{"compound": "Y3Sb2S", "space_group": "P-3m1, no. 164", "system": "(11-20) surface plane, 12.5 Å thick layer", "method": "PBEsol", "specific surface energy [J m-2]": 1.1}
{"compound": "Zn7S3Te4", "space_group": "Imm2, no. 44", "system": "neutral vacant S site (Vac_{S}) (site 2 of 2), 28-atom cell, chemical potentials of the pure elements", "method": "optB86b-vdW", "remark": "doubtful: it includes the strain energy of another functional's geometry", "formation energy [eV]": 3.4}
{"compound": "Co2PdNi4", "space_group": "R3m", "system": "(11-20) surface, 6.3 Å film", "method": "EAM (force field)", "specific surface energy [J m-2]": 1.9}
{"compound": "BaAlAsPO8", "space_group": "P3m1, no. 156", "method": "PBEsol", "remark": "doubtful: the cell and its end members may not have kept one structure", "excess enthalpy over a mechanical mixture of P-3m1 BaAlP2O8 and P-3m1 BaAlAs2O8 [meV/atom]": 11.29}
{"compound": "Au2Cu3InSn6", "space_group": "R-3, no. 148", "system": "(11-20) surface plane, 3.7 Å thick layer", "method": "r2SCAN", "mean NN distance [angstrom]": 2.636, "film thickness t from the outermost nuclear positions [angstrom]": 2.392, "shortest interatomic distance [angstrom]": 2.605}
{"compound": "Zn4S3Se", "space_group": "Cm", "method": "Stillinger-Weber (force field)", "average volume per atom [Å^3/atom]": 21}
{"compound": "LiTiSi2O6 clinopyroxene", "space_group": "C2/c, no. 15", "system": "(110) surface plane, 12.6 Å thick layer", "method": "HSEsol", "remark": "doubtful: the result may owe much to the strain of another method's geometry", "theoretical energy gap [eV]": 2.2}
{"compound": "ZnIn2Se4", "system": "sheet", "method": "r2SCAN", "a [angstrom]": 4.057, "thickness between the outermost atoms [angstrom]": 10.02}